First-principles data

Compound; Symmetry; Functional; Result
Al₆Au₁₂Mg; R3̄; r2SCAN; "mean net atomic charge of Mg from Bader analysis 1.65 e; mean net atomic charge of Au from Bader analysis -1.08 e; mean net atomic charge of Al from Bader analysis 1.89 e"
SnIr₄Sc₃; R3̄m; r2SCAN; "mean net atomic charge of Sc from Bader analysis 1.64 e; mean net atomic charge of Ir from Bader analysis -1.42 e; mean net atomic charge of Sn from Bader analysis 0.74 e"